- InSiS3 in C2/m: r²SCAN+rVV10 mean Bader effective charge Q_B of In 1.02 e, mean Bader effective charge Q_B of Si 2.63 e, mean Bader effective charge Q_B of S -1.22 e
- ScZr2TiN4 in P2/m: DFT (r2SCAN) mean Bader effective charge Q_B of Sc 1.79 e, mean Bader effective charge Q_B of Zr 2.04 e, mean Bader effective charge Q_B of Ti 1.82 e, mean Bader effective charge Q_B of N -1.92 e